low-density amorphous InGaZnO4 (4.75 g/cm³), O atom (bonded to 2 In and 2 Zn; 3.16 Å from the defect) at interstitial H (charge -1; as H on metal; nearest metals Zn at 1.7 Å, In at 1.8 Å, Zn at 2.9 Å, In at 3.2 Å and Ga at 3.3 Å) | LAK on r²SCAN geometries (remark: such values missed their lab check; a learned potential made the glass; usually not the lowest form at this charge) | ¹⁷O quadrupolar coupling constant C_Q: 1.44 MHz
amorphous InZnO_x (In/Zn = 1/2), O atom (bonded to 4 In at 2.17 to 2.37 Å), defect-free quenched configuration #2 | LAK on r²SCAN geometries (remark: such values missed their lab check; a learned potential made the glass) | ¹⁷O quadrupolar coupling constant C_Q: 4.23 MHz